First-principles data

crystal; symmetry; functional; result
cubic BaScInWO₆; F4̄3m, cubic; G₀W₀@r2SCAN; calculated smallest direct gap from G₀W₀, neglecting the electron–hole interaction 2.34 eV
monoclinic chromium(III) tantalate; P2/m, monoclinic; r2SCAN+U; V/N 11.8 Å³/atom